Calculated properties

[SevenNet-0+D3(BJ) (machine-learned potential)] titanium trisulfide (TiS₃) [P2₁/m], Ir(Ti) defect, substituted fraction x = 1/8: substitutional energy = 3.90 eV
[DFT-HSE06] MgSc2N [P63/mmc], (11-20) surface, 6.4 Å film (remark: doubtful: it includes the strain energy of another functional's geometry): surface formation energy = 1.33 J m⁻²
[DFT-r2SCAN] TiPd₂In [P6₃/mmc]: a-axis length = 4.395 Å, unit-cell parameter c = 8.264 Å, mass per unit volume = 9.020 g/cm^3, ⟨d_NN⟩ = 2.667 Å, shortest nearest-neighbor distance = 2.633 Å
[DFT-HSE06] Ga₂S₂Te [I4₁md], Hf(Ga) defect, substituted fraction x = 1/16: substitutional energy = 0.08 eV
[DFT-r2SCAN] ScNiLiAl [Imm2]: D(E) averaged from about 0.4 eV below to about 0.4 eV above E_F = 0.723 states/eV per atom, isotropic shear modulus μ (Hill approximation) = 53.27 GPa, E_Hill = 134.5 GPa, polycrystalline Poisson's ratio ν (Hill average) = 0.263, longitudinal sound velocity v_l (polycrystalline) = 6.492 km/s, transverse wave speed c_T in a polycrystalline solid = 3.683 km/s
[DFT-PBEsol] Pd₆CuGa [P4/mmm], Ga(Cu)× defect, 32-atom cell, μ_i = μ_i(pure element): defect formation energy = -1.56 eV
[rVV10] (100) Cd₂ZnSeTe₂ surface [I4̄m2], film thickness 8.8 Å (remark: doubtful: it includes the strain energy of another functional's geometry): surface formation energy = 0.39 J m⁻²
[HSE06+D3(BJ)] anorpiment (arsenic(III) sulfide), Sb(S) defect (site 5 of 6), substituted fraction x = 1/24 (remark: doubtful: it includes the strain energy of another functional's geometry): substitutional energy = 1.65 eV
[r2SCAN+D3(BJ)] Sn3SiGe4 [Amm2], neutral Ge-on-Si antisite, 32-atom cell: D(E) averaged from about 0.4 eV below to about 0.4 eV above E_F = 0.069 states/eV per atom
[PET-OMAD-S (machine-learned potential)] silver nitrate (AgNO₃) [P2₁2₁2], (001) surface, film thickness 5.1 Å: surface formation energy = 0.15 J m⁻²
[DFT-HSE06] SrLa5Ag6, (010) film, about 8 Å thick ({110} on the underlying cubic axes): work function Φ = 2.88 eV
[DFT-r2SCAN] In₄Ga₃N₇ [Cm], Sn(In) defect (site 3 of 4), substituted fraction x = 1/12: a-axis length = 5.857 Å, b lattice parameter = 3.381 Å, unit-cell parameter c = 19.61 Å, average distance from the dopant site to its 4 nearest neighbors = 2.068 Å, per-atom volume change ΔV/V_0 = 0.261 %
[DFT-HSE06] Mg₂Hg₃Te₃SSe [C222₁]: energy relative to the composition-weighted average of Mg₂Hg₃S₄Se and Mg₂Hg₃Te₄Se in their I4̄m2 forms = 42.49 meV atom⁻¹
[r2SCAN+D3(BJ)] (112̄0) RbZnP surface [P6̄m2], film thickness 8.1 Å: ionization energy = 3.50 eV
[r2SCAN+SOC] Sr₄IrPd [C2/c] (remark: doubtful: it includes the strain energy of another functional's geometry): formation enthalpy = -0.27 eV atom⁻¹
[DFT (LDA)] TiSnS₃Se [Cm], 2D form, 1-layer: D(E) averaged from about 0.2 eV below to about 0.2 eV above E_F = 0.229 states/eV per atom
[DFT-r2SCAN] Ta₂Pt₉In [P4/mmm], Vac(Pt)× defect (site 2 of 4), 24-atom cell, μ_i = μ_i(pure element): defect formation energy = 1.82 eV
[TM] BaPdAs [P-6m2], (11-20) surface, 6.5 Å film: D(E) averaged from about 0.2 eV below to about 0.2 eV above E_F = 1.047 states/eV per atom
[rVV10] BiTe₂ [C2/m], 2D form, 2-layer stack: electron effective mass m* = 0.37 mₑ
[DFT-r2SCAN] cotunnite HfO2 [Pnma], Gd substituting for Hf, 12.5% Gd: cell spin magnetic moment = 6 Bohr magnetons, largest local magnetic moment (spin contribution) = 6.743 Bohr magnetons
[HLE16] (100) RaSr₂F₆ surface [I4/mmm], film thickness 4.2 Å: ionization energy = 8.51 eV
[HSE03] rock-salt SnSe [Fm-3m], (110) surface, 10.5 Å film: calculated E_g = 0.00 eV; vs experiment: bulk SnSe (B29, Pnma): band gap 0.88 eV
[r2SCANh] Mg₂PdO₄ [Cmmm], Pt(Pd) defect, substituted fraction x = 1/4: calculated largest gap near E_F = 2.764 eV, calculated ε(lowest unoccupied) − ε(highest occupied) = 2.764 eV
[DFT-r2SCAN] ThIrAl [P31m], Ni(Ir) defect (next to 3 Al and 6 Th), substituted fraction x = 1/9: substitutional energy = 1.28 eV
[WC] (0001) Pt₃In surface [P6₃/mmc], film thickness 6.9 Å: work function Φ = 5.24 eV
[DFT-PBEsol] Hf2Mo2C3 [C2/m], (001) surface, 10.4 Å film: work function Φ = 4.03 eV
[r2SCAN+rVV10] Mn4GeS8 [F-43m], (001) surface, 4.6 Å film (remark: doubtful: it includes the strain energy of another functional's geometry): surface formation energy = 0.30 J m⁻²
[DFT-PBEsol] Hf3Ge2 [P4/mbm], Cd substituting for Ge, 1 in 12: substitutional energy = 2.40 eV
[PET-OMat-S (machine-learned potential)] CoCu [R-3m]: average volume per atom = 11.3 A^3/atom
[HSE12s] HgIn₂Se₂Te₂ [C2], Pb(In) defect (site 1 of 2), substituted fraction x = 1/10: largest local magnetic moment (spin contribution) = 0.141 Bohr magnetons
[MVS] (110) HfTiNbPd surface [P4mm], film thickness 9.2 Å: D(E) averaged from about 0.2 eV below to about 0.2 eV above E_F = 1.098 states/eV per atom
[DFT-r2SCAN] TaRu₂Rh [P4/mmm]: a-axis length = 3.854 Å, unit-cell parameter c = 3.898 Å